{"compound": "gas-phase reaction As(NMe2)3 + HF → AsF(NMe2)2 + HNMe2", "method": "transition-state theory on ωB97M(2)//PBE0-D3(BJ)", "remark": "not checked against measurements; the reactants first form a complex; the barrier from the reactants' complex may be much higher", "base-10 logarithm of the per-molecule reaction rate in s⁻¹ at 200 °C and p(co-reactant) = 100 Pa": 2.0, "base-10 logarithm of the per-molecule reaction rate in s⁻¹ at 300 °C and p(co-reactant) = 100 Pa": 2.1, "base-10 logarithm of the per-molecule reaction rate in s⁻¹ at 400 °C and p(co-reactant) = 100 Pa": 2.2}